First-principles data

* ordered Ta$_{0.75}$Nb$_{0.25}$ (space group Fm$\bar{3}$m): PET-OMAD-S (machine-learned potential) formation energy 0.0 eV per atom
* Rh$_{3}$NiGa$_{2}$ (space group P$\bar{3}$m1), +1.5% [0001]/[11$\bar{2}$0] shear strain: rVV10 net magnetic moment 0.2 μB per atom